Simulation summary

Formula & Symmetry & Theory & Result & expt. \\
\hline
rhombohedral Ba$_3$Ge$_2$O$_4$Te$_3$ & R3m & an independent-particle absorption spectrum (r2SCAN, shifted to G0W0's gap) & birefringence at 285 nm 0.087; refractive index at 285 nm 2.52; calculated height of the onset of absorption above the band gap 0.52 eV & - \\
rhombohedral Na$_2$BeF$_4$ (sodium tetrafluoroberyllate) & R$\bar{3}$ & r2SCAN+rVV10 & density 2.50 g/cm³; energy above competing phases 35 meV/atom; cohesive energy 4.62 eV/atom & Na2BeF4 (Pnma): density = 2.47 g/cm³ \\